Zr₃GeO₈ [I-42m, #121], lead substitutional on germanium (Pb(Ge)), 1 of 4 replaced by HSE06 => substitution energy 3.97 eV
TaSi4C5 [P3m1], Bi substituting for Ta, 1 in 4 by SCAN (remark: doubtful: it includes the strain energy of another functional's geometry) => substitution energy 4.47 eV
Sc₂SrTe₄ [P2₁/m, #11], yttrium substitutional on strontium (Y(Sr)), 1 of 4 replaced by PET-MAD-S 1.6 (machine-learned potential) => substitution energy 0.52 eV
Al₃Ga₂InAs₆ [R3, #146], selenium substitutional on arsenic (Se(As)) (site 2 of 4), 1 of 24 replaced by LDA (remark: doubtful) => substitution energy 0.23 eV
SnCrO₂ [R-3m, #166], sulfur substitutional on oxygen (S(O)), 1 of 14 replaced by r2SCAN => substitution energy 3.10 eV
Ba5V5O14 [P-3m1], Lu substituting for Ba (9-fold site), 1 in 5 by AM05 (remark: doubtful: it includes the strain energy of another functional's geometry) => substitution energy 1.29 eV
Hf3TiC4 [C2/m], Ta substituting for Ti, 1 in 6 by r2SCAN => substitution energy -0.14 eV
HfSe [I4₁md, #109], titanium substitutional on hafnium (Ti(Hf)), 1 of 18 replaced by mBEEF (remark: doubtful: it includes the strain energy of another functional's geometry) => substitution energy 0.06 eV